p(2×2)-O/Ir(111) (0.25 ML, fcc hollow), Cl atom (bonded to Mo, and to Ir of the surface; Cl-Mo 2.64 Å, Cl-surface Ir 2.43 Å) of intact adsorbed MoOCl4, θ = 0.98 nm⁻² / RPBE ΔSCF on r2SCAN+rVV10 geometries (remark: its lab check passed, but had no case like this; at best metastable, as a reacted form is lower) / Cl 2p3/2 core-level binding energy relative to EF (calibrated against one experimental peak): 197.90 eV
bare m-HfO2(001) surface, Cl atom (bonded to Ta; Cl-Ta 2.33 Å) of intact adsorbed TaCl5, θ = 0.95 nm⁻² / PBEsol ΔSCF on r2SCAN+rVV10 geometries (remark: its lab check passed, but had no case like this; the surface is metastable, as it has a lower form; at best metastable, as a reacted form is lower) / EB(Cl 2p3/2) (adsorbate-free surface E_vac = 0, calibrated to one experimental line): 204.85 eV
hydroxylated wurtzite ZnO(10-10) with 3.0 terminal OH, 3.0 bridging OH and 3.0 H2O per nm², Cl atom (in Cl3Ti; bonded to Ti; one of 3 alike) of the adsorbed product of the step O-H* + TiCl4 → O-TiCl3* + HCl, θ = 0.75 nm⁻² / r2SCAN ΔSCF on r2SCAN+rVV10 geometries (remark: its lab check passed, but had no case like this; the product may have lower forms) / EB(Cl 2p3/2) (adsorbate-free surface E_vac = 0, calibrated to one experimental line): 202.52 eV
bare anatase TiO2(101), Cl atom (bonded to Ta, and to Ti of the surface; one of 2 alike) of intact adsorbed TaCl5, coverage 0.86 per nm² / r2SCAN ΔSCF on r2SCAN+rVV10 geometries (remark: its lab check passed, but had no case like this) / EB(Cl 2p3/2) (adsorbate-free surface E_vac = 0, calibrated to one experimental line): 203.98 eV